Relaxed structures from a DFT study of an adlayer of atomic F on Al-terminated D023-ZrAl3(110)

They can include metastable forms and reference structures, such as a clean host or a free molecule. Learned potentials proposed many of the starting structures, and made any amorphous part.

A slab (Al66F30Zr18), relaxed in rev-vdW-DF2 with the first 48 atoms held:
114
Lattice="12.1265 0 0 -0.2084 12.1247 0 0 0 25" pbc="T T F"
Al 6.063 0 6
Al 0.993 1.01 6
Al 8.05 2.021 6
Al 2.979 3.031 6
Al 10.036 4.042 6
Al 4.966 5.052 6
Al -0.104 6.062 6
Al 6.952 7.073 6
Al 1.882 8.083 6
Al 8.938 9.094 6
Al 3.869 10.104 6
Al 10.925 11.114 6
Al 3.529 0.505 7.417
Zr 10.662 1.439 7.417
Zr 5.437 2.602 7.417
Al 0.444 3.537 7.417
Al 7.502 4.546 7.417
Zr 2.508 5.481 7.417
Zr 9.41 6.644 7.417
Al 4.416 7.579 7.417
Al 11.474 8.588 7.417
Zr 6.481 9.523 7.417
Zr 1.256 10.685 7.417
Al 8.389 11.62 7.417
Al 6.063 0 8.834
Al 0.993 1.01 8.834
Al 8.05 2.021 8.834
Al 2.979 3.031 8.834
Al 10.036 4.042 8.834
Al 4.966 5.052 8.834
Al -0.104 6.062 8.834
Al 6.952 7.073 8.834
Al 1.882 8.083 8.834
Al 8.938 9.094 8.834
Al 3.869 10.104 8.834
Al 10.925 11.114 8.834
Zr 3.451 0.581 10.25
Al 10.584 1.516 10.25
Al 5.515 2.525 10.25
Zr 0.522 3.46 10.25
Zr 7.423 4.623 10.25
Al 2.43 5.558 10.25
Al 9.488 6.567 10.25
Zr 4.495 7.502 10.25
Zr 11.396 8.665 10.25
Al 6.403 9.599 10.25
Al 1.334 10.608 10.25
Zr 8.467 11.543 10.25
Al 6.181 0.06 11.527
Al 11.952 5.944 11.587
Al 1.968 8.112 11.602
Al 3.839 9.977 11.56
Al 1.054 1.018 11.682
Al 8.089 1.921 11.742
Al 2.953 3.087 11.715
Al 10.084 3.954 11.696
Al 4.965 5.045 11.734
Al 6.986 7.085 11.708
Al 8.94 9.073 11.724
Al 10.95 11.07 11.664
Zr 10.793 1.317 13.012
Al 7.735 4.179 13.007
Zr 2.412 5.62 13.044
Zr 6.408 9.647 12.987
Zr 5.362 2.577 13.104
Al -0.078 8.037 13.115
Zr 1.237 10.747 13.079
Al 3.976 11.949 13.113
Zr 9.375 6.542 13.159
Al 8.555 11.497 13.188
Al 0.477 3.536 13.285
Al 4.835 7.233 13.479
F 5.183 0.608 14.567
F 2.035 0.041 14.73
F 3.571 2.349 14.702
F 9.671 8.308 14.734
F 3.508 4.701 14.819
F 10.253 5.143 14.77
F 11.864 7.397 14.801
F 7.33 8.633 14.816
F -0.124 10.299 14.76
F 5.864 3.793 15.031
F 8.033 6.239 14.983
Al 0.708 1.245 15.087
Al 6.426 11.601 15.131
Al 9.031 1.652 15.175
Al 4.789 9.498 15.293
Al 10.729 11.57 15.343
Al 2.82 7.341 15.357
Al 0.622 5.885 15.49
F 7.346 1.034 15.689
Al 5.021 5.149 15.823
Al 8.719 9.274 15.834
F 8.742 3.25 15.899
Al 2.782 3.381 15.873
Al 6.81 7.153 15.866
F 3.126 9.083 15.851
F 7.633 10.61 16.311
F 5.113 10.977 16.334
F 0.099 0.126 16.426
F 9.733 0.54 16.404
F 1.751 2.055 16.381
Al 10.107 4.467 16.428
F 10.108 10.181 16.408
F 1.64 4.563 16.492
F 1.472 7.187 16.532
F 5.607 8.394 16.543
F 11.144 3.12 16.58
F 3.866 6.414 16.551
F 11.516 5.647 16.732
F 4.158 3.841 16.914
F 6.311 5.769 16.931
F 8.132 7.995 16.925
F 9.116 5.178 17.564

A slab (Al66F30Zr18), relaxed in rev-vdW-DF2 with the first 48 atoms held:
114
Lattice="12.1265 0 0 -0.2084 12.1247 0 0 0 25" pbc="T T F"
Al 6.063 0 6
Al 0.993 1.01 6
Al 8.05 2.021 6
Al 2.979 3.031 6
Al 10.036 4.042 6
Al 4.966 5.052 6
Al -0.104 6.062 6
Al 6.952 7.073 6
Al 1.882 8.083 6
Al 8.938 9.094 6
Al 3.869 10.104 6
Al 10.925 11.114 6
Al 3.529 0.505 7.417
Zr 10.662 1.439 7.417
Zr 5.437 2.602 7.417
Al 0.444 3.537 7.417
Al 7.502 4.546 7.417
Zr 2.508 5.481 7.417
Zr 9.41 6.644 7.417
Al 4.416 7.579 7.417
Al 11.474 8.588 7.417
Zr 6.481 9.523 7.417
Zr 1.256 10.685 7.417
Al 8.389 11.62 7.417
Al 6.063 0 8.834
Al 0.993 1.01 8.834
Al 8.05 2.021 8.834
Al 2.979 3.031 8.834
Al 10.036 4.042 8.834
Al 4.966 5.052 8.834
Al -0.104 6.062 8.834
Al 6.952 7.073 8.834
Al 1.882 8.083 8.834
Al 8.938 9.094 8.834
Al 3.869 10.104 8.834
Al 10.925 11.114 8.834
Zr 3.451 0.581 10.25
Al 10.584 1.516 10.25
Al 5.515 2.525 10.25
Zr 0.522 3.46 10.25
Zr 7.423 4.623 10.25
Al 2.43 5.558 10.25
Al 9.488 6.567 10.25
Zr 4.495 7.502 10.25
Zr 11.396 8.665 10.25
Al 6.403 9.599 10.25
Al 1.334 10.608 10.25
Zr 8.467 11.543 10.25
Al 7.984 1.871 11.497
Al 5.901 12.091 11.525
Al 10.135 4.054 11.553
Al 12.007 5.977 11.637
Al 1.951 8.099 11.647
Al 3.862 9.96 11.627
Al 1 1.024 11.674
Al 2.998 3.047 11.713
Al 4.997 5.053 11.739
Al 6.956 7.068 11.665
Al 8.958 9.069 11.742
Al 10.938 11.146 11.707
Zr 10.612 1.524 12.965
Zr 2.482 5.556 13.047
Zr 6.467 9.498 13.046
Zr 5.465 2.602 13.102
Zr 9.307 6.539 13.095
Al 11.978 8.099 13.147
Al 8.393 11.621 13.131
Al 8.277 3.635 13.235
Al 4.564 7.488 13.166
Zr 1.191 10.81 13.17
Al 3.869 12.02 13.164
Al 0.596 3.471 13.256
F 5.328 0.571 14.483
F 3.665 2.251 14.646
F 7.705 6.175 14.576
F 9.667 10.474 14.578
F 1.571 0.284 14.668
F 3.712 4.656 14.791
F 11.986 7.441 14.839
F 9.646 7.943 14.801
F 9.868 4.92 14.916
F 0.008 10.286 15.044
F 5.95 3.711 15.138
Al 4.802 9.507 15.242
Al 6.496 11.49 15.179
Al 9.036 1.395 15.259
Al 0.27 1.487 15.33
Al 0.726 5.903 15.442
Al 2.915 7.27 15.374
Al 6.732 7.444 15.386
Al 2.64 3.322 15.577
Al 8.694 9.241 15.596
F 3.115 9.049 15.746
F 7.349 0.921 15.842
Al 10.807 11.186 15.84
Al 4.988 4.835 16.081
F 8.957 2.864 16.284
F 7.656 10.553 16.342
F 5.091 10.966 16.308
F 1.7 2.067 16.359
F 11.438 2.92 16.445
F 1.717 4.584 16.419
F 9.714 0.198 16.48
Al 10.213 4.221 16.5
F 11.55 5.495 16.548
F 6.295 5.899 16.479
F 3.928 6.259 16.546
F 5.456 8.331 16.466
F 1.566 7.14 16.563
F 7.979 7.95 16.638
F 0.015 0.159 16.666
F 10.112 9.791 16.747
F 4.026 3.61 16.91
F 9.493 4.765 17.896

A slab (Al66F30Zr18), relaxed in rev-vdW-DF2 with the first 48 atoms held:
114
Lattice="12.1265 0 0 -0.2084 12.1247 0 0 0 25" pbc="T T F"
Al 6.063 0 6
Al 0.993 1.01 6
Al 8.05 2.021 6
Al 2.979 3.031 6
Al 10.036 4.042 6
Al 4.966 5.052 6
Al -0.104 6.062 6
Al 6.952 7.073 6
Al 1.882 8.083 6
Al 8.938 9.094 6
Al 3.869 10.104 6
Al 10.925 11.114 6
Al 3.529 0.505 7.417
Zr 10.662 1.439 7.417
Zr 5.437 2.602 7.417
Al 0.444 3.537 7.417
Al 7.502 4.546 7.417
Zr 2.508 5.481 7.417
Zr 9.41 6.644 7.417
Al 4.416 7.579 7.417
Al 11.474 8.588 7.417
Zr 6.481 9.523 7.417
Zr 1.256 10.685 7.417
Al 8.389 11.62 7.417
Al 6.063 0 8.834
Al 0.993 1.01 8.834
Al 8.05 2.021 8.834
Al 2.979 3.031 8.834
Al 10.036 4.042 8.834
Al 4.966 5.052 8.834
Al -0.104 6.062 8.834
Al 6.952 7.073 8.834
Al 1.882 8.083 8.834
Al 8.938 9.094 8.834
Al 3.869 10.104 8.834
Al 10.925 11.114 8.834
Zr 3.451 0.581 10.25
Al 10.584 1.516 10.25
Al 5.515 2.525 10.25
Zr 0.522 3.46 10.25
Zr 7.423 4.623 10.25
Al 2.43 5.558 10.25
Al 9.488 6.567 10.25
Zr 4.495 7.502 10.25
Zr 11.396 8.665 10.25
Al 6.403 9.599 10.25
Al 1.334 10.608 10.25
Zr 8.467 11.543 10.25
Al 7.985 1.869 11.497
Al 5.9 12.091 11.525
Al 10.134 4.053 11.553
Al 12.008 5.978 11.637
Al 1.952 8.099 11.648
Al 3.862 9.96 11.626
Al 0.999 1.024 11.674
Al 2.998 3.047 11.713
Al 4.997 5.052 11.74
Al 6.958 7.068 11.667
Al 8.959 9.069 11.742
Al 10.938 11.147 11.708
Zr 10.612 1.527 12.963
Zr 2.483 5.556 13.048
Zr 6.468 9.499 13.046
Zr 5.462 2.599 13.101
Zr 9.312 6.537 13.097
Al 8.394 11.623 13.13
Al 8.259 3.649 13.219
Al 4.566 7.488 13.166
Al 11.982 8.097 13.15
Zr 1.19 10.811 13.173
Al 3.871 12.016 13.167
Al 0.595 3.472 13.255
F 5.332 0.576 14.484
F 3.662 2.249 14.65
F 7.713 6.174 14.581
F 9.672 10.48 14.584
F 1.562 0.29 14.668
F 3.712 4.654 14.793
F 11.987 7.438 14.842
F 9.649 7.949 14.799
F 9.893 4.936 14.909
F 5.95 3.71 15.139
F 0.01 10.29 15.052
Al 4.803 9.511 15.242
Al 6.497 11.494 15.18
Al 9.038 1.396 15.257
Al 0.265 1.495 15.333
Al 0.729 5.903 15.448
Al 2.917 7.272 15.374
Al 6.736 7.443 15.385
Al 2.645 3.322 15.586
Al 8.693 9.245 15.593
F 3.116 9.051 15.747
F 7.352 0.925 15.844
Al 10.809 11.184 15.851
Al 4.991 4.836 16.08
F 8.96 2.874 16.269
F 7.657 10.557 16.343
F 5.092 10.97 16.309
F 1.699 2.069 16.363
F 11.439 2.926 16.448
F 1.721 4.584 16.424
F 9.716 0.201 16.483
Al 10.216 4.231 16.495
F 6.298 5.9 16.48
F 3.931 6.26 16.545
F 5.457 8.332 16.462
F 11.558 5.497 16.562
F 1.57 7.143 16.566
F 7.98 7.953 16.637
F 0.013 0.165 16.669
F 10.111 9.791 16.754
F 4.03 3.612 16.913
F 9.478 4.777 17.881

A slab (Al66F30Zr18), relaxed in rev-vdW-DF2 with the first 48 atoms held:
114
Lattice="12.1265 0 0 -0.2084 12.1247 0 0 0 25" pbc="T T F"
Al 6.063 0 6
Al 0.993 1.01 6
Al 8.05 2.021 6
Al 2.979 3.031 6
Al 10.036 4.042 6
Al 4.966 5.052 6
Al -0.104 6.062 6
Al 6.952 7.073 6
Al 1.882 8.083 6
Al 8.938 9.094 6
Al 3.869 10.104 6
Al 10.925 11.114 6
Al 3.529 0.505 7.417
Zr 10.662 1.439 7.417
Zr 5.437 2.602 7.417
Al 0.444 3.537 7.417
Al 7.502 4.546 7.417
Zr 2.508 5.481 7.417
Zr 9.41 6.644 7.417
Al 4.416 7.579 7.417
Al 11.474 8.588 7.417
Zr 6.481 9.523 7.417
Zr 1.256 10.685 7.417
Al 8.389 11.62 7.417
Al 6.063 0 8.834
Al 0.993 1.01 8.834
Al 8.05 2.021 8.834
Al 2.979 3.031 8.834
Al 10.036 4.042 8.834
Al 4.966 5.052 8.834
Al -0.104 6.062 8.834
Al 6.952 7.073 8.834
Al 1.882 8.083 8.834
Al 8.938 9.094 8.834
Al 3.869 10.104 8.834
Al 10.925 11.114 8.834
Zr 3.451 0.581 10.25
Al 10.584 1.516 10.25
Al 5.515 2.525 10.25
Zr 0.522 3.46 10.25
Zr 7.423 4.623 10.25
Al 2.43 5.558 10.25
Al 9.488 6.567 10.25
Zr 4.495 7.502 10.25
Zr 11.396 8.665 10.25
Al 6.403 9.599 10.25
Al 1.334 10.608 10.25
Zr 8.467 11.543 10.25
Al 6.112 0.017 11.513
Al 8.013 1.888 11.494
Al 10.146 4.064 11.557
Al -0.101 5.998 11.636
Al 3.823 10.015 11.585
Al 2.971 3.052 11.702
Al 5.011 5.062 11.732
Al 6.963 7.099 11.692
Al 1.968 8.077 11.663
Al 8.947 9.067 11.721
Al 10.921 11.129 11.743
Al 1.032 1.029 11.758
Zr 10.652 1.522 13.004
Zr 6.397 9.629 13
Zr 5.411 2.609 13.062
Zr 2.596 5.518 13.139
Zr 9.33 6.532 13.118
Al 11.893 8.177 13.095
Zr 1.262 10.708 13.07
Al 8.38 11.691 13.13
Al 0.467 3.637 13.218
Al 8.201 3.718 13.16
Al 4.56 7.515 13.186
Al 4.028 11.966 13.283
F 3.711 2.278 14.483
F 2.731 11.605 14.486
F 5.391 0.577 14.617
F 9.683 10.35 14.609
F 7.736 6.224 14.733
F 9.91 4.982 14.818
F -0.052 7.475 14.751
F 5.902 3.84 14.878
F 7.506 8.646 14.857
F 9.743 7.868 15.005
F 0.181 10.485 15.017
Al 9.012 1.484 15.245
Al 2.614 3.514 15.253
Al 4.838 9.478 15.303
Al 6.541 11.528 15.252
Al 12.075 1.885 15.406
Al 2.887 7.237 15.388
Al 4.755 5.072 15.51
Al 0.711 5.881 15.459
Al 10.889 11.415 15.597
F 7.398 0.935 15.947
F 1.666 2.115 15.893
F 3.22 8.981 15.886
Al 9.005 9.228 15.894
Al 7.026 7.211 15.97
F 8.922 2.979 16.275
F 9.747 0.272 16.432
F 1.525 4.52 16.404
F 7.79 10.493 16.377
F 5.219 10.883 16.419
F 0.05 0.392 16.54
F 3.954 3.799 16.518
Al 10.088 4.402 16.464
F 11.444 5.631 16.547
F 6.198 5.76 16.524
F 5.7 8.294 16.476
F 11.348 3.093 16.635
F 3.923 6.402 16.575
F 1.512 7.133 16.561
F 10.382 9.981 16.781
F 8.261 7.94 17.022
F 9.147 5.149 17.619
